DFT results

## InIrSr in C2/m
r²SCAN results
average net Bader charge per Sr atom: 1.35 e
average net Bader charge per Ir atom: -1.36 e
average net Bader charge per In atom: 0.01 e

## VMn2NiP2 in Pmc21
r²SCAN results
d(log moment)/d(log volume): 2.14
K: 116 GPa

## Al2MgGeN4 in I-42m
r²SCAN results
elastic modulus c11: 280 GPa
elastic modulus c12: 133 GPa
elastic modulus c13: 154 GPa
elastic modulus c33: 253 GPa
elastic modulus c44: 169 GPa
elastic modulus c66: 153 GPa

## Na3Mg2P5O16 in P2/c
r²SCAN results
energy above the ground-state hull: 0.0 meV atom⁻¹
energy of cohesion: 5.22 eV/atom
theoretical density: 2.66 g/cm3